Within DFT (PBEsol), AlIn3O6 (space group R3) is found to have a K0 of 178 GPa.
Within r2SCAN meta-GGA, Cs2AuI (space group Cmcm) (remark: doubtful) is found to have an average nearest-neighbor distance ⟨dNN⟩ of 3.592 angstrom and a c-axis length of 5.367 angstrom.
BaRbF3 (space group R3c) was studied in PET-MAD-S 1.6 (machine-learned potential), where its cell volume per atom equals 23.5 Å³/atom.
Within PET-MAD-S 1.6 (machine-learned potential), MgYPt2 (space group P4/mmm) is found to have a K0 of 104 GPa.
Within DFT-LDA, CsCl-type rhodium aluminide (biaxially strained by +1% in the (111) plane) is found to have a cell volume per atom of 13.1 Å³/atom.
Within HSE06 hybrid DFT, BaAgGa3 (space group I4mm) (+0.8% biaxial strain in the (001) plane) is found to have a cell volume per atom of 23.5 Å³/atom.
Sc2CaSe4 (space group I422) was studied in r2SCAN meta-GGA, where its mass per unit volume equals 3.829 g/cm^3, its average nearest-neighbor distance ⟨dNN⟩ equals 2.674 angstrom, its a-axis lattice constant equals 7.536 angstrom, its c-axis length equals 6.810 angstrom and its average distance from the Sc site to its 4 nearest neighbors equals 2.579 angstrom.
Within r2SCAN meta-GGA, HgZn2SeTe2 (space group Cm) (remark: without LO-TO splitting) is found to have a top zone-centre optical mode of 205 cm-1.